Calculated properties

1. O interstitial at the interface between Si₀.₅Ge₀.₅ and the Si(111) substrate, 0.65·10¹⁴ at./cm²: r2SCAN (remark: the alloy is an ordered stand-in) energy change on moving the impurity from bulk silicon to the interface -0.30 eV, ΔE_seg (Si₀.₅Ge₀.₅ bulk → interface) 0.03 eV, change in the band offsets of Si₀.₅Ge₀.₅ relative to Si -0.01 eV
2. C49-TiSi₂(021)/Si(110) interface with Ge substituted for Si, 0.6·10¹⁴ at./cm²: r2SCAN (remark: an idealized interface; this method failed its lab check) change in electron barrier height upon doping 0.00 eV
3. 2L-ZrTiTe₄: r2SCAN+rVV10 normal stiffness 57.0 GPa/nm, interlayer shear force constant per unit area 22.4 GPa/nm, interlayer gap measured between outermost atom centers 3.170 angstrom
4. tin(100) on top of N-terminated ditantalum nitride (1̄21̄1): r2SCAN+rVV10 work of separation 1.83 J m-2, Young's contact angle 0 degrees, interfacial spacing d 1.80 angstrom
5. t-ZrO₂(100) on top of orthorhombic indium(I) bromide (110): r2SCAN+rVV10 work of separation 0.96 J m-2, shortest nearest-neighbor distance across the interface 2.21 angstrom, dipole-induced potential shift at the interface -0.64 eV
6. RhRu on amorphous Al2O3: r2SCAN (remark: a learned potential made the glass) work function Φ of the detached electrode 4.655 eV, work of adhesion W_ad for rigid separation 1.411 J m-2
7. tetragonal zinc silicon arsenide (110) deposited on tetragonal magnesium silicon arsenide (110): r2SCAN+rVV10 with HSE06 band edges (remark: this method missed its lab check) valence-band offset (ZnSiAs₂ minus MgSiAs₂) 0.41 eV, conduction-band offset (ZnSiAs₂ minus MgSiAs₂) 0.35 eV
8. a-Al₂O₃–Mo₃Ru interface: r2SCAN (remark: a learned potential made the glass; this method failed a lab check: effective work function on HfO₂) effective gate work function φ_m,eff 4.097 eV
9. tetragonal Si₃Ge(112) [diamond structure (110)] deposited on tetragonal zinc silicon arsenide (110): r2SCAN+rVV10 with HSE06 band edges (remark: not checked against measurements) valence-band offset (Si₃Ge minus ZnSiAs₂) 0.30 eV, conduction-band offset (Si₃Ge minus ZnSiAs₂) -0.57 eV
10. R-3m BaNiF6(11-20) on P-4m2 AlInP2(100) [zincblende (110)]: r2SCAN+rVV10 work of separation 1.00 J m-2, shortest nearest-neighbor distance across the interface 1.63 angstrom, dipole-induced potential shift at the interface 1.57 eV
11. Ga₂AsSb channel with an a-Si₀.₉Ga₀.₁O₁.₄₂N₀.₃₅ dielectric: r2SCAN (remark: a learned potential made the glass; this method failed its lab check) mass density of the insulator 2.592 g/cm³, optical dielectric constant of the insulator 2.548
12. Fd-3m ZrMo2(111) on P21/m TiS3(10-1): r2SCAN+rVV10 shortest nearest-neighbor distance across the interface 2.28 angstrom, dipole-induced potential shift at the interface -1.24 eV